Simulation summary

[HSE06] TlAsF6 in R-3m, on the lattice of TlSbF6: calculated min. direct gap = 6.635 eV
[r2SCAN+D4] POFCl2 in No. 14, external pressure of 2 GPa: calculated min. direct gap = 6.014 eV
[HSE06] CsLaTe2 in No. 160, [11-20] axis strained uniaxially by +1.2%: calculated min. direct gap = 2.843 eV, strain energy Es = 0.656 meV per atom, tension-positive uniaxial stress = 0.399 GPa
[HSE06] YLu5WO12 in No. 1: calculated min. direct gap = 4.454 eV
[PBEsol+D3(BJ)] InAl3N4 in No. 6: calculated min. direct gap = 2.146 eV
[HSE06] SbInS3 in R3c: calculated min. direct gap = 1.881 eV, directional harmonic mean hole mass ⟨1/mh*⟩⁻¹ = 0.754 m_e
[PBEsol+D3(BJ)] Mg3ZnO4 in No. 47: calculated min. direct gap = 3.501 eV
[PBEsol] FrBiF6 in No. 148: calculated min. direct gap = 3.234 eV
[r2SCAN+D3(BJ)] γ-CuI in No. 216, external pressure of 1 GPa: calculated min. direct gap = 1.810 eV [measured: CuI (F-43m) at ambient pressure: band gap = 3.1 eV (approximate value)]
[HSE06] ZnTa2O6 in No. 136, +3% axial strain along [001] at fixed cross-section: calculated min. direct gap = 4.379 eV [measured: unstrained ZnTa2O6 (Pbcn): band gap = 4.36 eV]
[r2SCANh] LiNbO3-type ZnTiO3 in No. 161: calculated min. direct gap = 4.205 eV [measured: ZnTiO3 (R-3): band gap = 3.06 eV]
[PBEsol] LiNbSO6 in No. 146 (remark: doubtful: two programs disagree under PBEsol): calculated min. direct gap = 2.668 eV